[transition-state theory on r2SCAN+rVV10] OH-terminated amorphous SiO2 (4.1 OH nm⁻²), reaction O-[C5H13O2Si]* + RuCp2 → O-Ru(C5H5)* + [C5H13O2Si]C5H5 (RuCp2 = bis(cyclopentadienyl)ruthenium) at a full inhibitor layer of trimethoxy(propyl)silane (bound by Si(nPr)(OMe)3 + H* → SiC5H13O2* + CH4O; 2.8 per nm²), surface cell area 1.45 nm², p = 10 Pa (remark: not checked against measurements; from a constrained structure, not a true saddle; one patch of a glass that a learned potential made; the final products' energy is unknown; the slab has a lower form; with estimated vibrations): log10 of the net rate per site in s⁻¹, ignoring competing reactions (150 °C) = -58.2, log10 of the net rate per site in s⁻¹, ignoring competing reactions (250 °C) = -47.2, log10 of the net rate per site in s⁻¹, ignoring competing reactions (350 °C) = -39.8
[transition-state theory on rev-vdW-DF2//r2SCAN+rVV10] clean Mo(110), reaction [C6H6N]* + Mo(NtBu)2(NMe2)2 → NMe2* + [C6H6N]Mo(NtBu)2(NMe2)* (Mo(NtBu)2(NMe2)2 = bis(tert-butylimido)bis(dimethylamido)molybdenum) at a full inhibitor layer of aniline (bound by aniline → C6H6N* + ½ H2; 2.6 per nm²), less one molecule per cell,, surface cell area 1.54 nm², p = 10 Pa (remark: not checked against measurements; an unconfirmed saddle; the product can fall back, so it assumes a further step that takes 1 s; with estimated vibrations): log10 of the net rate per site in s⁻¹, ignoring competing reactions (150 °C) = -0.9, log10 of the net rate per site in s⁻¹, ignoring competing reactions (250 °C) = -4.5, log10 of the net rate per site in s⁻¹, ignoring competing reactions (350 °C) = -6.8
[transition-state theory on r2SCAN+rVV10] amorphous HfO2 with 6.7 OH per nm², reaction O-H* + SiMe2(nBu)(NMe2) → O-SiMe2(nBu)* + HNMe2 (SiMe2(nBu)(NMe2) = butyl(dimethylamino)dimethylsilane), 1.19 nm² cell, gas at 10 Pa (remark: this method missed its lab check on sticking probabilities; crowded by its periodic images; one patch of a glass that a learned potential made): log10 of the net rate per site in s⁻¹, ignoring competing reactions (150 °C) = -2.3, log10 of the net rate per site in s⁻¹, ignoring competing reactions (250 °C) = -2.7, log10 of the net rate per site in s⁻¹, ignoring competing reactions (350 °C) = -2.9, log10 of the net rate per site in s⁻¹, ignoring competing reactions (450 °C) = -3.1
[transition-state theory on r2SCAN+rVV10] clean Cu(111), reaction HfCp(NMe2)3 → Hf(C5H5)(NMe2)2* + NMe2* (HfCp(NMe2)3 = (cyclopentadienyl)tris(dimethylamido)hafnium) at a full inhibitor layer of butyl(dimethylamino)dimethylsilane (bound by SiMe2(nBu)(NMe2) → SiC8H20N* + ½ H2; 1.3 per nm²), less one molecule per cell,, surface cell area 1.48 nm², p = 10 Pa (remark: not checked against measurements; the inhibitors move aside, over an unknown barrier; the product can fall back, so it assumes a further step that takes 1 s; with estimated vibrations): log10 of the net rate per site in s⁻¹, ignoring competing reactions (150 °C) = -2.1, log10 of the net rate per site in s⁻¹, ignoring competing reactions (250 °C) = -4.8, log10 of the net rate per site in s⁻¹, ignoring competing reactions (350 °C) = -6.8
[transition-state theory on optB88-vdW//r2SCAN+rVV10] amorphous Si3N4 with 4.3 NH2 and 4.3 NH per nm², reaction N-H* + Ru(PhEt)(Et-chd) → N-Ru(Et-chd)(PhEt·H)* (Ru(PhEt)(Et-chd) = (1-ethyl-1,4-cyclohexadiene)(ethylbenzene)ruthenium), 1.16 nm² cell, gas at 10 Pa (remark: r2SCAN+rVV10 missed its lab check on sticking probabilities; a lower path may exist; crowded by its periodic images; its edge-sharing tetrahedra may be unusually reactive; one patch of a glass that a learned potential made; the adsorbed and transition states count from slightly different forms of the surface; the product can fall back, so it assumes a further step that takes 1 s; the reference surface relaxed to a lower form; the slab has a lower form; with estimated vibrations): log10 of the net rate per site in s⁻¹, ignoring competing reactions (150 °C) = -15.0, log10 of the net rate per site in s⁻¹, ignoring competing reactions (250 °C) = -15.1, log10 of the net rate per site in s⁻¹, ignoring competing reactions (350 °C) = -15.2, log10 of the net rate per site in s⁻¹, ignoring competing reactions (450 °C) = -15.3
[transition-state theory on r2SCAN+rVV10] clean Ru(10-10), reaction SiMe3(NMe2) → C5H14NSi* + H* (by C-H scission; SiMe3(NMe2) = (dimethylamino)trimethylsilane), surface cell area 0.92 nm², p = 10 Pa (remark: this method missed its lab check on sticking probabilities; assumes that the H is carried off; r2SCAN+rVV10's magnetism here may be an artefact): log10 of the net rate per site in s⁻¹, ignoring competing reactions (150 °C) = 4.4, log10 of the net rate per site in s⁻¹, ignoring competing reactions (250 °C) = 4.3, log10 of the net rate per site in s⁻¹, ignoring competing reactions (350 °C) = 4.3, log10 of the net rate per site in s⁻¹, ignoring competing reactions (450 °C) = 4.3
[transition-state theory on r2SCAN+rVV10] TiN(111) covered by a complete O layer continuing the N sublattice, with H on one third of the O atoms, reaction O-H* + WF6 → O-WF5* + HF, surface cell area 0.93 nm², p = 10 Pa (remark: this method missed its lab check on sticking probabilities; crowded by its periodic images; the adsorbed molecule is an ion): log10 of the net rate per site in s⁻¹, ignoring competing reactions (150 °C) = 3.7, log10 of the net rate per site in s⁻¹, ignoring competing reactions (250 °C) = 3.1, log10 of the net rate per site in s⁻¹, ignoring competing reactions (350 °C) = 2.7, log10 of the net rate per site in s⁻¹, ignoring competing reactions (450 °C) = 2.4
[transition-state theory on rev-vdW-DF2//r2SCAN+rVV10] OH-terminated amorphous Al2O3 (7.2 OH nm⁻²), reaction [C11H19O2]* + MoO2Cl2 → Cl* + [C11H19O2]MoO2Cl* at a full inhibitor layer of 2,2,6,6-tetramethyl-3,5-heptanedione (enol) (bound by Hthd + OH* → C11H19O2* + H2O; 1.8 per nm²), less one molecule per cell,, surface cell area 1.11 nm², p = 10 Pa (remark: not checked against measurements; in the adsorbed product the ligand only bridges to the surface; one patch of a glass that a learned potential made; the product can fall back, so it assumes a further step that takes 1 s; the slab has a lower form; with estimated vibrations): log10 of the net rate per site in s⁻¹, ignoring competing reactions (250 °C) = -6.0, log10 of the net rate per site in s⁻¹, ignoring competing reactions (400 °C) = -7.2, log10 of the net rate per site in s⁻¹, ignoring competing reactions (550 °C) = -8.4
[transition-state theory on r2SCAN+rVV10] clean W(110), reaction HfCl4 → HfCl3* + Cl* at a full inhibitor layer of benzotriazole (bound by benzotriazole → C6H5N3*; 2.0 per nm²), surface cell area 1.48 nm², p = 10 Pa (remark: not checked against measurements; the product can fall back, so it assumes a further step that takes 1 s; with estimated vibrations): log10 of the net rate per site in s⁻¹, ignoring competing reactions (150 °C) = 4.2, log10 of the net rate per site in s⁻¹, ignoring competing reactions (250 °C) = 3.8, log10 of the net rate per site in s⁻¹, ignoring competing reactions (350 °C) = 1.3
[transition-state theory on r2SCAN+rVV10] dimerized Si(100)-(2×1) surface saturated with one H atom per dimer atom, reaction Si-H* + MoCp2H2 → Si-MoH(C5H5)2* + H2 (MoCp2H2 = bis(cyclopentadienyl)dihydridomolybdenum), surface cell area 1.18 nm², p = 10 Pa (remark: this method missed its lab check on sticking probabilities; with estimated vibrations): log10 of the net rate per site in s⁻¹, ignoring competing reactions (150 °C) = -14.9, log10 of the net rate per site in s⁻¹, ignoring competing reactions (250 °C) = -12.2, log10 of the net rate per site in s⁻¹, ignoring competing reactions (350 °C) = -10.3, log10 of the net rate per site in s⁻¹, ignoring competing reactions (450 °C) = -9.0
[transition-state theory on rev-vdW-DF2//r2SCAN+rVV10] NH2/OH/NH-terminated amorphous Si2N2O (1.7, 3.4 and 3.4 groups/nm², respectively), reaction PH2(tBu) → C4H10P* + H* (by P-H scission, with the H going to the surface's N or O, opening one of the surface's Si-N bonds; PH2(tBu) = (tert-butyl)phosphine), surface cell area 1.18 nm², p = 10 Pa (remark: this method missed its lab check on sticking probabilities; its edge-sharing tetrahedra may be unusually reactive; one patch of a glass that a learned potential made; the product can fall back, so it assumes a further step that takes 1 s; the slab has a lower form): log10 of the net rate per site in s⁻¹, ignoring competing reactions (150 °C) = -17.6, log10 of the net rate per site in s⁻¹, ignoring competing reactions (250 °C) = -14.3, log10 of the net rate per site in s⁻¹, ignoring competing reactions (350 °C) = -12.3, log10 of the net rate per site in s⁻¹, ignoring competing reactions (450 °C) = -12.1